First-principles data

At the DFT-r2SCAN level, an O atom (bonded to 2 Ga and 1 Zn; 3.83 Å from the defect) at an O vacancy holding two H (charge 0; as two H on metals; the missing O was bonded to 2 In and 2 Zn; nearest metals In at 2.0 Å, Zn at 2.0 Å, Zn at 2.2 Å, In at 2.7 Å and Ga at 3.3 Å) in amorphous InGaZnO4 (cooled at 3 K/ps) (remark: not checked against measurements; a learned potential made the glass; with the core hole its sign may differ) shows an initial-state O 1s binding-energy shift (relative to its element's mean in the defect-free film) of 0.23 eV and an initial-state O 1s binding-energy shift (relative to the same atom without the defect) of 0.13 eV.